Calculated properties

DD-r2SCAN gives Ca_Hf-V_O in monoclinic hafnium(IV) oxide (oxygen site having 3 hafnium neighbours, mean distance 2.08 Å, excess of spin-up over spin-down worth 0 μB at charge 0 and 1 μB at charge -1, charge -1 relaxed to a metastable form) (remark: the host also self-traps holes; such barriers missed their lab check, and real ones can be far lower) a Marcus activation energy for hole capture by the defect in charge state -1 of 2.06 eV.

LAK on r2SCAN geometries gives a Ga atom (bonded to 4 O; to 5 O without the defect; 2.31 Å from the defect) at an O vacancy (charge +2; the missing O was bonded to 1 In and 2 Ga; nearest metals Ga at 1.9 Å, Ga at 2.3 Å, In at 2.5 Å, In at 3.0 Å and Ga at 3.2 Å) in In-Ga-Zn oxide (amorphous, 2:3:1 metal atomic ratio) (remark: such values missed their lab check; a learned potential made the glass) a NQCC C_Q for Ga-71 of 16.0 MHz.

rev-vdW-DF2 predicts that a 6-layer stack of BN in Ab Bc Ab Bc Ca Ab stacking (sites lettered from the bottom, anions in capitals) (remark: not checked against measurements; this method probably binds layers somewhat too strongly) has a layer-layer binding energy per vdW interface of 21.42 meV/Å^2.

optB88-vdW//rev-vdW-DF2 gives the reaction Si3H8* → SiH3SiHSiH3* + H* on Si-terminated CoSi2(111) precovered with 2.7 Me-amd per nm² (1.49 nm² cell, Me-amd: N,N'-dimethylacetamidinate) (remark: the same calculation in rev-vdW-DF2 missed its lab check on clean surfaces' barriers; the layer rearranges into a lower form than its reference; the layer has a lower arrangement that the search missed; the surface itself rearranges; the layer rearranges into a higher form than its reference, and a lower one may exist) a reverse activation energy relative to the separately adsorbed products of 0.79 eV.

RPBE//rev-vdW-DF2 gives SiH₃CH₃ on the Si-terminated tetragonal WSi₂(112) surface at an initial O coverage of 12.9 atoms/nm² (surface cell area 1.24 nm²) (remark: the same calculation in rev-vdW-DF2 missed its lab check on clean surfaces; the surface itself rearranges; may include a further rebuilding of the surface) an Ead (negative = bound) of 0.04 eV.

DFT-r2SCAN gives GaAlAs2 (P-4m2) with Be on 12.5% of the Al sites (1.4×10²¹ cm⁻³) (ordered alloy, periodic array of neutral dopants, at the undoped r2SCAN lattice, no spin-orbit coupling) (remark: not checked against measurements) a VBM position above EF in the charged, jellium-compensated undoped cell with the same hole count of 0.285 eV.

DFT-r2SCAN gives an O atom (bonded to 1 Ga and 2 Zn; 3.03 Å from the defect) at an O vacancy holding two H (charge 0; as two H on metals; the missing O was bonded to 1 Ga and 3 Zn; nearest metals Zn at 2.0 Å, Ga at 2.2 Å, Zn at 2.3 Å, Zn at 2.3 Å and Ga at 3.3 Å) in a-GaZnO (Ga:Zn = 1:2) (remark: such values missed their lab check; a learned potential made the glass) a C_Q(¹⁷O) of 5.59 MHz and an asymmetry parameter η of the electric field gradient tensor of 0.11.

rev-vdW-DF2 predicts that atomic H adsorbed on Al/Rh-terminated RhAl(110) precovered with 3.0 CH2CHCH2 per nm² (1.01 nm² cell) has a Bader charge on the adsorbate (net) of -0.39 e, a ΔΦ_ads of -0.04 eV and an ω_max of the adsorbate (harmonic) of 1051 cm⁻¹.

RPBE gives cubic gallium(III) antimonide (F4̄3m, No. 216) (sheared along [001] on (110), cell otherwise free to relax) (remark: the same calculation in r2SCAN missed its lab check) a theoretical shear strength at the first true-stress peak of 6.94 GPa.

rev-vdW-DF2 gives the band of the C-C stretch of CH bonded to two C and Hf (the lower in wavenumber of 2 such; one mode per cell) at the reacting site before the step O-Hf(C5H5)(OH)2* + H2O → O-Hf(OH)3* + CpH (earlier: HfCp(NMe2)3 binds at O-H and loses NMe2 as HNMe2, then H2O replaces the grafted group's NMe2 with OH, releasing HNMe2 (twice)) on α-cristobalite SiO₂(101) surface with 4.9 single silanol groups per nm² (cell area 1.6 nm²) (remark: such values missed their lab check in r2SCAN+rVV10) a harmonic vibrational frequency of 1121 cm⁻¹.

PBEsol (partly with r2SCAN force constants) + T-matrix and Boltzmann transport gives Ce_Zn in wurtzite zinc monoxide (P6₃mc, No. 186) (charge state +2, free-carrier scattering neglected, defect concentration 1 × 10²⁰ cm⁻³, directionally averaged) (remark: the same calculation in r2SCAN missed its lab check on dopants that give free carriers; the defect's scattering is probably a little low) a lattice thermal conductivity suppression (1 − κL/κL,0) at 300 K of 53 % and a thermal resistivity increment ΔW (300 K) of 24 m K/kW.

DFT-r2SCAN gives La_Zr-Hᵢ in monoclinic zirconium(IV) oxide (charge state -2) a Bader atomic charge at a single O site (distance to defect centre: 3.0 Å) of -1.37 e, a Bader atomic charge at a single Zr site (distance to defect centre: 3.1 Å) of 2.60 e, an average net Bader charge of 2 oxygen atoms at a distance of 3.2 Å from the defect centre of -1.35 e, a Bader atomic charge at a single O site (distance to defect centre: 3.5 Å) of -1.34 e, a Bader atomic charge at a single O site (distance to defect centre: 3.6 Å) of -1.36 e and a Bader atomic charge at a single O site (distance to defect centre: 3.7 Å) of -1.36 e.

r2SCAN+rVV10 gives Re adatom on free-standing 1L 1H-WSe₂ with one top-face Se atom exchanged for O (as adsorbed, bottom-side approach) a QB(Re) of 0.44 e, a μ_Re (Hirshfeld) of 0.42 Bohr magnetons, a spin moment of the whole cell (N↑ − N↓) of 1 Bohr magnetons, a shortest Re-W distance of 2.23 Å and a shortest Re-Se distance of 2.35 Å.

DFT-r2SCAN gives a freestanding 2.99-nm-thick (0001)-oriented thin film of trigonal Cu₂Al₃ (P3̄m1, No. 164) (30-atomic-layer slab, Al-terminated on both sides, unrelaxed spacing of 0.95 Å to the subsurface Cu layer, T = 300 K, transport along [112̄0], projected onto atomic spheres) (remark: magnetic here, unlike the bulk, perhaps spuriously; another spin state competes) a fraction of the ballistic conductance carried by layer 1 from the top (Al) of 4.0 %, a fraction of the ballistic conductance carried by layer 2 from the top (Cu) of 6.6 %, a fraction of the ballistic conductance carried by layer 3 from the top (Al) of 1.9 %, a fraction of the ballistic conductance carried by layer 4 from the top (Cu) of 5.8 %, a fraction of the ballistic conductance carried by layer 5 from the top (Al) of 2.2 % and a fraction of the ballistic conductance carried by layer 6 from the top (Al) of 1.7 %.

DFT-r2SCAN gives InSb:Bi (F-43m, N_Bi = 4.5×10²⁰ cm⁻³, 3.12% of Sb sites) (ordered doping with neutral centers, lattice parameters constrained to undoped r2SCAN+rVV10 values, excluding spin-orbit coupling) (remark: not checked against measurements) a VBM shift upon doping, with host-core alignment of 0.015 eV, a spectral weight PKm(k) of the valence band edge state of 100 %, a bismuth character of the valence band edge of 2.6 %, a change in CBM energy due to doping, with the host atom cores as reference of -0.025 eV, an unfolded spectral weight of the conduction band minimum of 99 % and a Bi character at the bottom of the conduction band of 1.4 %.

harmonic transition-state theory on rev-vdW-DF2 predicts that the reaction Ru(CH2CHCHCH2)(PhEt)* → Ru(CH2CHCHCH2)* + PhEt* on Ru(0001) precovered with 7.5 O per nm² (1.59 nm² cell, PhEt: ethylbenzene) (remark: this method missed its lab check on clean surfaces' barriers; the saddle is mainly another motion than the bond's breaking; may be too fast, as any rise to the separated fragments isn't counted) has a log10 of the unblocked reaction probability per gas-surface encounter at 300 °C (no blocking by the layer) of 0.0.